First-principles data

Ru6Ti5As(0 0 1) slab in Immm, no. 71, 6.4 Å film by BEEF-vdW → electronic density of states near the Fermi level (within about 0.2 eV) 0.809 states/eV per atom
Al5N3O3 in Pmm2, no. 25, P-for-O substitution (2-fold site), 1 in 12 by DFT (PBEsol) → calculated energy gap between occupied and unoccupied states 0.875 eV
Sn7CdO8 in P4mm, no. 99 by r²SCAN+D3(BJ) → lattice parameter along the a axis 3.804 Å, lattice parameter c 18.86 Å
Ni7Si3(1 0 0) slab in C2/m, no. 12, 17.9 Å film by DFT (PBEsol) → electronic density of states near the Fermi level (within about 0.2 eV) 0.496 states/eV per atom